With r2SCAN, we obtain for β-Ga2O3:Nb (C2/m, [Nb] = 6.3×10²⁰ cm⁻³, on 1.67% of Ga sites) (periodic array of neutral dopants, site beside 6 O, at the undoped r2SCAN lattice, site symmetry m) (remark: not checked against measurements) an interatomic distance from Nb averaged over its first nearest neighbors (1NN) of 2.061 angstrom, a d_min(Nb–NN) of 1.971 angstrom, a longest bond length around Nb of 2.155 angstrom, a Nb off-center displacement of 0.05 angstrom, a magnetic moment per impurity atom of 1.07 μ_B and an average nearest-neighbor distance of the replaced atom in the undoped crystal of 1.998 angstrom.